Simulation summary

Within r2SCAN, ZnBeSe₂ (P-4m2, no. 115) is found to have a 3d orbital population per Zn atom (occupied states) of 10, a zinc 3d band centre (filled states only, valence band top at zero) of -6.46 eV, a 4p orbital population per Se atom (occupied states) of 4.8 and a selenium 4p band centre (filled states only, valence band top at zero) of -2.72 eV.
C18H14O (P21) was studied in r²SCAN+rVV10, where its 2p orbital population per C atom (occupied states) equals 2.8, its carbon 2p band centre (filled states only, valence band top at zero) equals -4.88 eV, its 1s orbital population per H atom (occupied states) equals 0.7, its hydrogen 1s band centre (filled states only, valence band top at zero) equals -6.23 eV, its 2p orbital population per O atom (occupied states) equals 4.7 and its oxygen 2p band centre (filled states only, valence band top at zero) equals -4.64 eV.
LaNi₅Ga₂ (Immm, no. 71) was studied in r2SCAN, where its 4s orbital population per Ga atom (occupied states) equals 1.3, its occupied Ga 4s band centre relative to EF equals -7.06 eV, its 4p orbital population per Ga atom (occupied states) equals 2.4 and its occupied Ga 4p band centre relative to EF equals -3.29 eV.
Within r2SCAN, Ag₃In₃Ga₈ (Immm, no. 71) is found to have a 4d orbital population per Ag atom (occupied states) of 9.7, an occupied Ag 4d band centre relative to EF of -5.39 eV, a 5s orbital population per In atom (occupied states) of 1.3, an occupied In 5s band centre relative to EF of -4.28 eV, a 5p orbital population per In atom (occupied states) of 1.5 and an occupied In 5p band centre relative to EF of -4.05 eV.